DFT results

Cd3MgSTe3 [No. 38] / DFT-PBEsol (remark: without LO-TO splitting) / ω_max(Γ): 274 cm⁻¹